{"compound": "diffusion of In along the coincidence interface between Cu(111) and N-terminated TiN(111)", "system": "4:3 lattice match, 30° rotation, strains of -2.4% and -2.4% in TiN", "method": "PBEsol", "remark": "the same calculation in r2SCAN missed its lab check; an idealized interface", "segregation energy, E_seg, with respect to the most stable bulk site in Cu (negative for attraction) [eV]": -0.03}
{"compound": "Ni-doped Σ27 (115)[1-10] symmetric tilt grain boundary in fcc Cu", "system": "1.0 solutes per nm² of boundary", "method": "r2SCAN", "remark": "this method missed its lab check; may depend on the cell's size; the solute's site lies off the boundary plane", "segregation energy at the most favorable segregation site, referenced to the lowest-energy bulk Cu site (negative means segregation is favorable) [eV]": -0.03}